1. NH3* + Cl* → NH2* + HCl* on Ir(111) predosed to 7.8 Cl per nm², simulation cell of 1.03 nm² in the surface plane: rev-vdW-DF2 (remark: this method missed its lab check on clean surfaces' barriers; the layer rearranges into a higher form than its reference, and a lower one may exist; the barrier may be too high, as the path starts above the reactants' lowest state; the search may have missed a lower arrangement of the layer) ETS − EIS, with the reactants adsorbed separately as the initial state 1.78 eV, Ea,rev (from separately adsorbed products) 0.34 eV